Simulation summary

[HSE06 ΔSCF on r2SCAN+rVV10 geometries] (101)-oriented α-cristobalite SiO2 with a single-silanol surface concentration of 4.9 × 10¹⁴ cm⁻², O atom (in ClMoO2; bonded to Mo; accepting an H bond from O; one of 2 alike) of the adsorbed product of the step O-SiMe3* + MoO2Cl2 → O-MoO2Cl* + SiMe3Cl (earlier: SiMe3(NMe2) binds at O-H and loses NMe2 as HNMe2), coverage 0.61 per nm² (remark: not checked against measurements; the product may have lower forms): core-level O 1s binding-energy shift (relative to O bonded to Mo in gaseous MoO2Cl2) = -1.16 eV
[PBEsol ΔSCF on r2SCAN+rVV10 geometries] bare, unpassivated (110) InP, O atom (bonded to H and C) of intact adsorbed acetic acid, coverage 0.68 per nm² (remark: its lab check passed, but had no case like this; less sure, as electrons probably drifted into a level that the hole pulls down): core-level O 1s binding energy (from the vacuum level of the adsorbate-free surface, calibrated to one measured line) = 538.69 eV
[r2SCAN+rVV10//rev-vdW-DF2] reaction Ru(chd)(CO)3* → Ru(cyclo[CH2CHCHCHCHCH])(CO)3* + H* on Ru(0001) precovered with 10.1 O per nm², 1.59 nm² cell, chd: 1,3-cyclohexadiene (remark: the same calculation in rev-vdW-DF2 missed its lab check on clean surfaces' barriers; the clean surface's cell may differ in width; it binds differently on the clean surface): energy of the transition state less that on the clean surface, both relative to the gas = 3.38 eV
[r2SCAN+rVV10] amorphous Si2N2O with 1.7 NH2, 3.4 OH and 3.4 NH per nm², reaction N-H* + GeCl4 → N-GeCl3* + HCl, 1.18 nm² cell (remark: its edge-sharing tetrahedra may be unusually reactive; one patch of a glass that a learned potential made; the slab has a lower form): length of the new Ge-N bond in the product = 1.78 Å
[rev-vdW-DF2] reaction Si3H8* → SiH3SiH2* + SiH3* on Si-terminated tetragonal MoSi2(112) precovered with 12.1 O per nm², 1.24 nm² cell (remark: this method missed its lab check on clean surfaces' barriers; the layer has a lower arrangement that the search missed; the surface itself rearranges; may include a further rebuilding of the surface; a lower path, on which other bonds change too, may exist; only an estimate, as no saddle converged; it binds differently on the clean surface): energy of the transition state less that on the clean surface, both relative to the gas = 0.47 eV
[r2SCAN on HSE06 geometries] monoclinic HfO2 in P21/c, Sc on Hf's site, charge 0, spin 1/2, about C1 symmetry, nucleus: O with 2 Hf at 2.02 to 2.10 Å and 1 Sc at 2.05 Å, 2.76 Å from the atom with the most spin (remark: a lower, rearranged state exists): quadrupole coupling eQVzz/h of ¹⁷O = 0.90 MHz, net spin on the atom (in its Voronoi cell) = 0.053 electrons
[HSE06 on r2SCAN geometries] amorphous oxide with a metal composition of In:Ga:Zn = 1:3:2, O atom (bonded to 2 Ga and 1 Zn at 1.81 to 1.97 Å), defect-free, quenched sample 7 (remark: such values missed their lab check; a learned potential made the glass): quadrupole coupling C_Q of ¹⁷O = 5.93 MHz
[r2SCAN+rVV10] a-WO3 with 4.1 OH/nm² (W native oxide model), reaction aniline → C6H7N(H)* (in which the surface's O-H bond parts, with what it took from the surface in brackets), 1.46 nm² cell (remark: not checked against measurements; one patch of a glass that a learned potential made): reaction energy (from the separated reactants to the adsorbed products) = -1.31 eV
[transition-state theory on r2SCAN+rVV10] clean Si(001) 2×1 surface, four-dimer cell, reaction GeH4(g) → GeH3* + H* (dissociative adsorption) at the two atoms of one dimer (bare Si and bare Si), 1.18 nm² cell (remark: this method missed its lab check on barriers): log10 of the rate constant of crossing the barrier in s⁻¹ (from the adsorbed state, 800 °C) = 10.7, log10 of the rate constant of crossing the barrier in s⁻¹ (from the adsorbed state, 1000 °C) = 11.0
[CCSD(T)//ωB97X-D3(BJ)] gaseous SnH2Cl, name: chlorodihydridotin (remark: not checked against measurements): vertical ionization energy = 8.73 eV, adiabatic ionization energy = 7.84 eV, vertical electron affinity = 1.91 eV, adiabatic electron affinity = 2.58 eV, anion vertical detachment energy = 3.07 eV
[LAK on r2SCAN geometries] amorphous InGaZnO4 of low density (5.24 g/cm³), Ga atom (bonded to 4 O; 3.84 Å from the defect) at an O vacancy holding one H (charge -1; as H on metal; the missing O was bonded to 2 In and 1 Ga; nearest metals Ga at 1.8 Å, In at 2.2 Å, In at 2.5 Å, Ga at 3.2 Å and In at 3.5 Å) (remark: such values missed their lab check; a learned potential made the glass; metals trap two of the electrons, and in HSE06 such forms are almost never as stable as charge +1; includes a lasting rearrangement of the glass): quadrupole coupling C_Q of ⁷¹Ga = -27.0 MHz
[r2SCAN] tungsten mononitride (WN) in Pm-3m, #221, F bound to the N vacancy, F next to 4 W and 8 N (remark: not checked against measurements; the lowest interstitial has a host atom off its site, which may take a high barrier to reach; in the undisturbed crystal it would dissolve less, bind to vacancies much more strongly and perhaps move faster): binding energy of interstitial F to the vacancy (positive if they attract, without zero-point energy) = 3.27 eV, binding energy of interstitial F to the vacancy (positive if they attract, with zero-point energy) = 3.27 eV
[r2SCAN] non-crystalline In2O3, In atom (bonded to 4 O; 3.71 Å from the defect) at interstitial H (charge -1; as H on metal; nearest metals In at 1.8 Å, In at 2.0 Å, In at 3.1 Å, In at 3.4 Å and In at 3.4 Å) (remark: not checked against measurements; a learned potential made the glass; usually not the lowest form at this charge; includes a lasting rearrangement of the glass; without the cell's charged background, about 0.2 eV higher per unit of positive charge; with the core hole its sign may differ): initial-state In 1s binding-energy shift (relative to its element's mean in the defect-free film) = -0.33 eV, initial-state In 1s binding-energy shift (relative to the same atom without the defect) = -0.07 eV
[rev-vdW-DF2] elementary step *SiIOC(CH3)(CHC(CH3)(O)) → *acac + *SiI over Si-terminated RhSi(011) (MnP-type cell with b < a < c), acac: acetylacetonate (remark: this method missed its lab check): activation barrier from the adsorbed reactant = 1.41 eV
[PBEsol] Ca-Hf co-doped wurtzite GaN with 16.7% Ca and 16.7% Hf on the cation sites, (0001) film at 0% biaxial strain, one quasi-random Ga32Ca8Hf8N48 cell (remark: not checked against measurements): lattice constant a = 3.349 Å, lattice constant c = 5.290 Å
[ωB97X-D3(BJ)] ligand redistribution Rh(CH2CHCH2)(CO)2(g) + Zn(C2H5)2(g) → Rh(C2H5)(CO)2(g) + Zn(CH2CHCH2)(C2H5)(g): Rh-C distance (reacting bond in the first reactant) = 2.17 Å, Rh-C Mayer bond order (reacting bond in the first reactant) = 1.51, Hirshfeld charge on the Rh in the first reactant = 0.16 e, Zn-C distance (reacting bond in the second reactant) = 1.96 Å, Zn-C Mayer bond order (reacting bond in the second reactant) = 0.97, Hirshfeld charge on the Zn in the second reactant = 0.48 e